According to r2SCAN, CaPd7Te2 (I4/mmm) has an optical reflectivity R at 450 nm of 48 %, an optical reflectivity R at 550 nm of 54 %, an optical reflectivity R at 633 nm of 50 % and an optical reflectivity R at 650 nm of 50 %. At the r2SCAN+rVV10 level, BaCu2HfSe4 (I222) shows a nearest-neighbour Cu–Se distance of 2.30 Å, a nearest-neighbour Hf–Se distance of 2.52 Å and a nearest-neighbour Ba–Se distance of 3.37 Å. At the r2SCAN+rVV10 level, C14H16Cl2PtS2 (P-1) shows an average QTAIM charge of Pt of 0.43 e, an average QTAIM charge of C of -0.06 e, an average QTAIM charge of H of 0.08 e, an average QTAIM charge of S of 0.15 e and an average QTAIM charge of Cl of -0.53 e. According to r2SCAN, Bi3GaO6 (Cmc2_1) has a m_e* of 0.96 m_e.